Computed values

- As4P3Cl3 in Pc: PBE+D3 electron effective mass 0.51 mₑ
- MnPO3 in C2/m: PBE electron effective mass 2.21 mₑ
- M'-yttrium tantalate in P2/c, (001) in-plane biaxial strain of +2.4%, no out-of-plane cell relaxation: PBEsol electron effective mass 1.76 mₑ
- SrAl2TiO6 (strontium aluminum titanium oxide) in P4/mmm: PBEsol electron effective mass 0.88 mₑ
- YScInN3 (yttrium scandium indium nitride) in I4mm: PBE electron effective mass 0.31 mₑ
- TiSi6C7 in R3m, (0001)-plane biaxial strain: -1.5%: PBEsol electron effective mass 1.24 mₑ
- orthorhombic Ba2SiO4 in Pnma: PBE electron effective mass 0.69 mₑ
- NaAuC2N2 in R-3, +1% biaxial strain in the (0001) plane: r2SCAN+D4 electron effective mass 0.26 mₑ
- Ti4PdPt3Ge4 (titanium palladium platinum germanide) in P-43m: GLLB-SC electron effective mass 1.29 mₑ
- Li2N2S3O3 in C2, +1% uniaxial deformation along [100]: PBE+D3 electron effective mass 1.28 mₑ
- WSSe, 2D sheet: GFN1-xTB (tight binding) electron effective mass 0.45 mₑ
- GaIn3O6 (gallium indium oxide) in Pm, +2% uniaxial deformation along [100]: PBEsol electron effective mass 0.15 mₑ
- Pb3SnF10 (lead tin fluoride) in Pmmm: PBE electron effective mass 1.35 mₑ
- TiSiC2 in P3m1, -2.4% uniaxial deformation along [11-20]: PBEsol electron effective mass 1.03 mₑ
- anatase (titanium dioxide), (110)-plane biaxial strain: -0.5%: GFN1-xTB (tight binding) (remark: doubtful) electron effective mass 1.03 mₑ; vs experiment: unstrained TiO2 (anatase, I41/amd): electron mass = 1 m_e (single crystal)
- K3Cl2I in P-6m2, under 6 GPa pressure: LDA electron effective mass 0.42 mₑ
- Li6F5Br in P2/m: PBE electron effective mass 0.72 mₑ
- GeSi3 in R3m, +1.2% uniaxial strain along [0001]: GFN1-xTB (tight binding) (remark: doubtful: the gap is so narrow that the bands may be inverted) electron effective mass 0.31 mₑ
- Mg2ScGa3O8 in Cm, -0.75% biaxial strain in the (001) plane: LDA electron effective mass 0.30 mₑ
- Cu2InAlO4 in P-3m1, on the lattice of Cu2GaAlO4: r2SCAN+rVV10 electron effective mass 0.59 mₑ
- HfTi3O8 (hafnium titanium oxide) in Cmmm, (010)-plane biaxial strain: -0.75%: PBEsol (remark: doubtful) electron effective mass 0.98 mₑ
- CaH4ZnO4, sheet: GLLB-SC electron effective mass 0.59 mₑ
- sodium metasilicate in Cmc21, (010)-plane biaxial strain: +2.4%: GLLB-SC electron effective mass 0.54 mₑ
- BaLaAlO4 in I4mm: PBEsol electron effective mass 0.60 mₑ
- indium(I) iodide, 2D sheet: PBE electron effective mass 0.22 mₑ
- PbSrZrSnO6 in F-43m: rVV10 (remark: doubtful) electron effective mass 0.37 mₑ
- ScLuO3 (scandium lutetium oxide) in P3m1: PBE electron effective mass 1.03 mₑ
- InBPSb in R3m: PBE+D3(BJ) electron effective mass 0.33 mₑ
- PbHgSe2 (lead mercury selenide), 2D sheet: r2SCAN electron effective mass 0.07 mₑ
- SnSiO4 in Pc, (001)-plane biaxial strain: +1%: TPSS electron effective mass 0.63 mₑ
- As2Sb2SeTe5 in Pm: TPSS electron effective mass 0.55 mₑ
- Cd2PI, 2D sheet, using the Cd2AsI cell parameters: PBE electron effective mass 0.08 mₑ